Calculated properties

With PBEsol, we obtain for a Ru-on-Ir substitution in Lu2IrAgBi2 [No. 160] (site fraction 1/4) (remark: doubtful: it includes the strain energy of another functional's geometry) a substitution energy of 0.79 eV.
With PBE+D3(BJ), we obtain for a Br-on-Se substitution in HfSn2S5Se [No. 156] (site fraction 1/4) a substitution energy of -0.49 eV.
Calculations on a C-on-N substitution in Hf3AlN [No. 63] (site fraction 1/6) with PBE (remark: doubtful: it includes the strain energy of another functional's geometry) yield a substitution energy of 1.69 eV.
With PET-MAD-S 1.6 (machine-learned potential), we obtain for Si substituting for As in Mg2AsCl [P3m1] (under -1.2% of biaxial strain in the (0001) plane (on the ordered crystal's own axes), 1 in 9) a substitution energy of 2.65 eV.
Calculations on Sr substituting for La in orthorhombic LaScO3 [Pnma] (1 in 8) with LDA (remark: doubtful: it includes the strain energy of another functional's geometry) yield a substitution energy of 3.69 eV.
With PBEsol, we obtain for a C-on-N substitution in δ′-niobium nitride [No. 194] (site fraction 1/18) a substitution energy of 1.39 eV.
With PBEsol, we obtain for Sb substituting for S in a sheet of ZrSSe (1 in 12) (remark: doubtful) a substitution energy of 2.97 eV.
Calculations on a Cl-on-O substitution in inverse perovskite Ca3PbO (site fraction 1/7) with r2SCAN yield a substitution energy of 4.04 eV.